| formula | case | method | remark | result |
|---|---|---|---|---|
| EtCpH adsorbed on Al-terminated RuAl(100) | EtCpH: 1-ethylcyclopentadiene | detailed balance with unit sticking on optB88-vdW//rev-vdW-DF2 | the same calculation in rev-vdW-DF2 missed its lab check on binding energies | log10 of the desorption rate constant in s⁻¹ at 200 °C 2.1; log10 of the desorption rate constant in s⁻¹ at 300 °C 4.9; log10 of the desorption rate constant in s⁻¹ at 400 °C 6.9 |
| Al vacancy on Al/Cu-terminated θ-CuAl2(101) | most stable rearrangement of the surface atoms found with 1×1 periodicity | PBEsol + transition-state theory with r²SCAN vibrations | the same calculation in r2SCAN missed its lab check on pure metals' adatoms; its lowest form is Al vacancy plus Al on Cu's site plus Cu on Al's site; this form of the face wouldn't be stable in equilibrium; the path runs obliquely to this direction | log10[Dd (cm²/s)] across [-1-11] at T = 300 °C -7.4 |
| a-InGaZnO4 obtained at a quenching rate of 3 K ps⁻¹ | Zn atom (bonded to 4 O at 1.99 to 2.14 Å), pristine structure from quench run 2 | r²SCAN with semicore states | such values missed their lab check; a learned potential made the glass | C_Q(⁶⁷Zn) -7.7 MHz |
| amorphous ZrO2 | reaction Zr-O + NH3 → Zr-NH2 + H-O of one molecule with one Zr-O bond, at one 2.03 Å bond picked for a low transition state, with the attacked Zr bonded to 7 O, and the leaving O to 3 Zr at angles of 106° and 110° to the bond | rev-vdW-DF2 on r²SCAN+rVV10 geometries | the same calculation in r2SCAN+rVV10 missed its lab check on reaction energies; a learned potential made the glass; other bonds change too; the search is unsure in glasses with a metal; the attacked bond doesn't fully break | ΔrE relative to the infinitely separated molecule and glass, negative if exoergic 0.12 eV |
| fluorosilicate glass (SiOF) with 7 atomic percent fluorine (model composition Si36F8O68) | reaction Si-O + NH3 → Si-NH2 + H-O of one molecule with one Si-O bond, at one 1.63 Å bond picked for a low transition state and for a low product, with the attacked Si bonded to 4 O, and the leaving O to 2 Si at an angle of 123° to the bond, with the molecule beside it, before it reacts | r²SCAN+rVV10 | the glass is a bond-switching model; other bonds change too | attacked-Si Bader charge 3.25 e; QTAIM charge of the leaving O atom -1.64 e; net atomic charge of the molecule's N from Bader analysis -1.26 e; Bader charge on the transferred H atom 0.45 e |
| gas-phase dissociative electron attachment e⁻ + ZnEt(NEtMe) → ZnEt⁻ + NEtMe | - | ωB97M-V//ωB97X-D3(BJ) | not checked against measurements | thermochemical threshold at 0 K 2.17 eV |
| bare, unpassivated (101) surface of the anatase polymorph of TiO2 | O atom (bonded to H and C, and to Ti of the surface) of intact adsorbed MeOH, coverage 0.86 × 10¹⁴ cm⁻² | r²SCAN on r²SCAN+rVV10 geometries | - | ground-state partial charge on O from Bader analysis -1.22 e; atoms-in-molecules (AIM) charge on O with the core vacancy present and its charge counted -0.76 e; adsorbate Bader electron gain in the core-hole state (overstates charge transfer) 0.15 |
| an isolated pair of neutral Ne and Sr atoms | lowest electronic state found, spin-unrestricted | scalar-relativistic r²SCAN | - | expectation value of the S² operator with the atoms 1.1 Å apart 0.00; expectation value of the S² operator with the atoms 1.2 Å apart 0.00; expectation value of the S² operator with the atoms 1.3 Å apart 0.00; expectation value of the S² operator with the atoms 1.4 Å apart 0.00; expectation value of the S² operator with the atoms 1.5 Å apart 0.00; expectation value of the S² operator with the atoms 1.6 Å apart 0.00 |
| Si | N_{Si}-Ge_{Si}, charge 0, spin 1/2, about C3v symmetry, nucleus: Si with 4 Si at 2.35 to 2.36 Å, 5.86 Å from the atom with the most spin, mean of 3 alike | DD-PBE0 on HSE06 geometries | sensitive to the k-mesh | Voronoi spin population of the atom 0.019 electrons |
| otherwise hydrogen-covered Si0.25Ge0.75(001)-(2×1) surface | reaction Cl* + H* → HCl(g) (recombinative desorption) at the two atoms of one dimer (Si-Cl and Si-H), 2.51 nm² supercell | transition-state theory on HSE06-D3(BJ)//r²SCAN+rVV10 with a ωB97M-V cluster correction | r2SCAN+rVV10 missed its lab check on barriers; one random arrangement of the alloy; the products lie above the transition state | log10 of the rate constant in s⁻¹ at 300 °C -10.9; log10 of the rate constant in s⁻¹ at 400 °C -7.2; log10 of the rate constant in s⁻¹ at 500 °C -4.5 |
| gaseous TaH3 | name: tantalum trihydride | r²SCAN-D4//ωB97X-D3(BJ) | the singlet is spin-contaminated, so the true gap is probably about twice this | electronic energy of the singlet state with respect to the triplet state 0.15 eV |
| methylated amorphous SiO2 (a model of SiOCH), with 2.8 Si-CH3 and 1.4 OH per nm² | reaction C2H3O2* + H2O → AcOH + OH* at a full inhibitor layer of acetic acid (bound by AcOH + OH* → C2H3O2* + H2O; 0.7 per nm²), 1.45 nm² cell | r²SCAN+rVV10 | one patch of a glass that a learned potential made; the slab may have a lower form | length of the new O-Si bond in the product 1.62 angstrom |